Calculated properties

Formula; Symmetry; Theory; Remark; Result
CdGePAs; Cc; GLLB-SC; -; harmonic mean of the directional hole effective masses 0.102 m_e
CaBi2F8; I4/mmm; WC; doubtful; harmonic mean of the directional hole effective masses 2.322 m_e
InSb3Se2Te4; Pm; r²SCAN+D3(BJ); doubtful; harmonic mean of the directional hole effective masses 0.235 m_e
Cu2CoBr4; I-42m; HISS; -; "harmonic mean of the directional hole effective masses 0.979 m_e; largest atomic spin magnetic moment 2.699 μB"
Ti3Pd4Sb4; I-42m; r2SCAN; doubtful; harmonic mean of the directional hole effective masses 0.795 m_e
MgPb2SnSe4; C2/m; TM; -; harmonic mean of the directional hole effective masses 0.219 m_e
GeBiSbTe4; P21/m; optB88-vdW; -; harmonic mean of the directional hole effective masses 0.127 m_e
Ir4As4Te3Se; R3; r2SCAN; -; "harmonic mean of the directional hole effective masses 0.354 m_e; median optical excitation energy 3.759 eV; ΔE_mix vs. P213 IrAsTe and P213 IrAsSe 19.37 meV atom⁻¹"
HfSn2S2Se4; C2/m; HLE17; -; harmonic mean of the directional hole effective masses 0.458 m_e
ordered RbCl0.2I0.8; Immm; PBEsol; -; "harmonic mean of the directional hole effective masses 1.240 m_e; Voigt–Reuss–Hill shear modulus 5.78 GPa; VRH-averaged elastic modulus E 14.90 GPa; VRH Poisson's ratio 0.288; longitudinal wave velocity of the polycrystalline aggregate 2.348 km/s"
LiLuS2; I41/amd; PBEsol; -; "harmonic mean of the directional hole effective masses 0.504 m_e; Voigt–Reuss–Hill shear modulus 43.93 GPa; VRH-averaged elastic modulus E 106.8 GPa; elastic stiffness c11 176.7 GPa; elastic stiffness c12 30.77 GPa"
La4AlGa3O12; P-1; r2SCAN; doubtful; harmonic mean of the directional hole effective masses 1.696 m_e
NaAlSe2; C2/m; PBEsol; doubtful; harmonic mean of the directional hole effective masses 0.550 m_e
Sn4PtS5Se5; Cm; r²SCAN+D3(BJ); -; harmonic mean of the directional hole effective masses 0.503 m_e
HfCrFeAl; F-43m; mBEEF; doubtful; "harmonic mean of the directional hole effective masses 0.534 m_e; largest atomic spin magnetic moment 3.368 μB"
Cs4CuBr3; Cmmm; HSE06; doubtful; harmonic mean of the directional hole effective masses 2.194 m_e